Calculated properties

Task: estimate the PBE result for a neutral vacant Ti site (Vac_Ti) in tetragonal titanium nitride (space group I4/mmm) (under +3% of biaxial strain in the (001) plane, 32-atom cell, Ti-rich).
Answer: formation energy 3.5 eV

Q: What does r²SCAN+SOC give for a (10-10)-oriented surface of trigonal MoNbAs₂ (space group P-3m1) (14.4 Å film) (remark: doubtful: it includes the strain energy of another functional's geometry)?
A: The surface energy is 1.4 J/m².

Q: What does PBE give for a (11-20)-oriented surface of trigonal GeSiCSn (space group P3m1) (7.5 Å film)?
A: The surface energy is 0.8 J/m².

Task: estimate the PBE+D3(BJ) result for a (100)-oriented surface of tetragonal In₂GaP₃ (space group I-4m2) (4.0 Å film).
Answer: ionization energy 5.3 eV

Q: What does LDA give for a neutral S vacancy (site 2 of 2) in Pb5S4Se (space group C2/m) (30-atom cell, from the pure elements)?
A: The formation energy is 2.3 eV.

Task: estimate the PBEsol result for PtCu2 (space group I4/mmm).
Answer: formation energy -0.1 eV per atom

Q: What does PBEsol give for MgTaNbO6 (space group P-421m)?
A: The lattice constant a is 4.726 Å and the lattice constant c is 9.165 Å.

Task: estimate the PBE result for a neutral Ga vacancy (4-fold site) in Ga2O3 (space group P-1) (30-atom cell).
Answer: net spin moment of the cell 3 μB and largest spin moment on one atom 0.633 μB

Task: estimate the PBE result for a Sb dopant on a Si site (Sb_Si) (site 2 of 2) in 4H-silicon carbide (1 in 16) (remark: doubtful: it includes the strain energy of another functional's geometry).
Answer: substitution energy 4.9 eV

Q: What does SevenNet-0 (machine-learned potential) give for the (100) surface of Sc2Se2Te (space group I-4m2) (4.1 Å film)?
A: The surface energy is 0.4 J/m².

Task: estimate the PBE+D3(BJ) result for a two-dimensional crystal of monoclinic ordered In₀.₅Ga₀.₅Se (space group Pm) (2 layers).
Answer: cleavage energy 0.3 J/m²

Q: What does HSE06@PBE give for a sheet of beta-GaSe (space group P63/mmc) (3 layers)?
A: The electron affinity is 3.7 eV.
In the lab, GaSe (phase not stated) shows an electron affinity of 3.35 eV.

Q: What does LDA give for orthorhombic ordered NbW₀.₅Mo₀.₅Se₄ (space group Pmm2)?
A: The density of states within about 0.4 eV of the Fermi level is 0.421 states/eV per atom.

Q: What does PET-OMat-S (machine-learned potential) give for the (010) surface of CSi7 (space group Cm) (3.6 Å film)?
A: The surface energy is 1.0 J/m².

Q: What does optB86b-vdW give for a neutral Sn-on-Si antisite defect (Sn_Si) (site 2 of 4) in tetragonal ordered Sn₀.₁₂₅Si₀.₈₇₅ (space group P-4m2) (32-atom cell, Si-rich) (remark: doubtful: it includes the strain energy of another functional's geometry)?
A: The formation energy is -0.2 eV.

Task: estimate the PBE result for a neutral Si-on-Ru antisite in SrHfRu2Si2 (space group P4mm) (24-atom cell).
Answer: mean outward shift of the defect site's first shell of neighbours -0.009 Å and largest shift of a host atom 0.166 Å